Simulation summary

formula	symmetry	system	functional	remark	result
Zn2PtAg	P4/mmm, tetragonal	-	SCAN+rVV10	-	electronic density of states near the Fermi level (within about 0.2 eV) 0.253 states/eV per atom
VClBr3	Pmn2_1, orthorhombic	-	HSE06+D3(BJ)	-	max. atomic spin moment ms 0.958 μ_B
PbSnSeTe	P2/m, monoclinic	-	PET-OMat-S (machine-learned potential)	-	average volume per atom 31.5 Å^3/atom
OsAlCl6	R-3m	on the lattice of OsTlCl6	PBEsol	-	magnetic moment per atom 0.12 μB/atom
ScGaAl2N4	Pmm2, orthorhombic	-	vdW-DF2	-	computed bandgap 2.84 eV
Zn4STe3	I-42m	-	PET-MAD-S 1.6 (machine-learned potential)	-	average volume per atom 26.0 Å^3/atom
CuInSiS4	I-4	-	PBEsol	-	Voigt–Reuss–Hill shear modulus 22.84 GPa; aggregate Young's modulus Y (VRH) 58.66 GPa; c11 66.89 GPa; c12 26.12 GPa; c13 39.87 GPa
Ni5Sn	Cmmm, orthorhombic	-	MACE-MPA-0 (machine-learned potential)	-	bulk elastic modulus 172 GPa
CdHgZn2Se4	P-42m, tetragonal	-	r2SCANh	-	computed bandgap 1.31 eV
Ba2SrF6	Immm	-	PBEsol	-	lowest optical phonon frequency at Γ (imaginary shown as negative) 83.13 cm^-1; average high-frequency dielectric constant 2.383; direction-averaged n(0) 1.544
Ca2IrCuN2	Pmmm, orthorhombic	-	HSE06	doubtful: it includes the strain energy of another functional's geometry	formation energy from the elements -0.56 eV/atom
InAl3N3As	R3m	-	PBEsol	-	electronic density of states near the Fermi level (within about 0.2 eV) 0.142 states/eV per atom
CrCdInF6	P312, trigonal	-	PET-OMat-S (machine-learned potential)	-	bulk elastic modulus 30 GPa
WAu5	Cmmm	-	PBEsol	without LO-TO splitting	highest optical phonon frequency at Γ 153 cm^-1
GeSi3	P-6m2, hexagonal	(0001) biaxial strain, ε = -2%	r2SCAN	-	average volume per atom 20.0 Å^3/atom
ZrNb3	Fm-3m	-	TPSS	-	average volume per atom 18.8 Å^3/atom